Simulation summary

DFT-r2SCAN run on α-aluminum hydride, for T = 600 K finished: a-axis phonon thermal conductivity κph = 26 W/mK, κ_lat (b axis) = 26 W/mK, lattice thermal conductivity κl in the c direction = 39 W/mK
DFT-r2SCAN run on Gd2TiO5 (P21/c, no. 14) finished: O a-axis RMS displacement at 298 K = 0.096 Å, rms displacement of O along the b axis at 298 K = 0.083 Å, square root of the c-axis mean-square displacement (MSD) of O at 298 K = 0.096 Å
r²SCAN+U run on Ba2FeO3F (P4/nmm, no. 129) finished: averaged Ba self-IFC = 118 N/m, averaged Fe self-IFC = 250 N/m, averaged O self-IFC = 137 N/m, averaged F self-IFC = 36 N/m
DFT-r2SCAN run on monoclinic cobalt monogermanide (C2/m, no. 12), for T = 600 K finished: frequency below which phonons contribute 50% of κL = 67 1/cm, frequency below which phonons contribute 90% of κL = 203 1/cm